Compound, Space group, Theory, Remark, Formation energy [eV/atom], measured
ordered KSbS0.5TeSe0.5, No. 1, HSE06 hybrid DFT, -, -0.66, -
Ca2LaInSe4, No. 10, MS1, -, -1.70, -
NbS2, No. 160, vdW-DF2, -, -1.22, NbS2 (phase not stated): formation enthalpy = -356 kJ/mol (298.15 K)
Sn4Bi2P, No. 166, r2SCAN meta-GGA, -, 0.11, -
Sm3YRh4, No. 229, PET-OMat-S (machine-learned potential), -, -0.73, -
Ge3Sn2Pb3, No. 42, SevenNet-l3i5 (machine-learned potential), -, 0.16, -
L-Mg2NF, -, DFT (PBEsol), -, -1.88, -
ordered ZnAl1.5Ga0.5Se2S2, No. 16, DFT (PBEsol), -, -0.84, -
ordered PbS0.2Se0.6Te0.2, No. 107, rMS-RPBEl, doubtful: it includes the strain energy of another functional's geometry, -0.42, -
Y2PtGa2, No. 12, r2SCAN meta-GGA, -, -1.03, -
ScBiFe2O6, No. 146, r2SCAN meta-GGA, -, -2.02, -
Sc3Co2RhPt6, No. 12, SOGGA11, -, -0.83, -